r2SCAN meta-GGA predicts that Pb2InO3F [P4/nmm] has a V/N of 16 Å3/atom.